Calculated properties

- amorphous Ga-Zn mixed oxide with a molar Ga-to-Zn ratio of 1:5, Zn atom (bonded to 4 O; 3.93 Å from the defect) at an O vacancy holding two H (charge 0; as two H on metals; the missing O was bonded to 4 Zn; nearest metals Zn at 1.6 Å, Zn at 2.1 Å, Zn at 2.1 Å, Zn at 2.7 Å and Zn at 3.5 Å): r2SCAN meta-GGA (remark: such values missed their lab check; a learned potential made the glass; includes a lasting rearrangement of the glass) quadrupole coupling C_Q of ⁶⁷Zn -23.1 MHz, field-gradient asymmetry η 0.79
- amorphous In-Zn mixed oxide with a molar In-to-Zn ratio of 1:5, Zn atom (bonded to 4 O; 2.99 Å from the defect) at interstitial H (charge -1; as a hydroxyl; nearest metals Zn at 2.4 Å, Zn at 2.5 Å, Zn at 2.7 Å, Zn at 2.8 Å and Zn at 2.8 Å): LAK on r2SCAN geometries (remark: such values missed their lab check; a learned potential made the glass; it may ionize in a larger cell; metals trap two of the electrons, and in HSE06 such forms are almost never as stable as charge +1; the sign means little, as η is near 1) quadrupole coupling C_Q of ⁶⁷Zn 16.6 MHz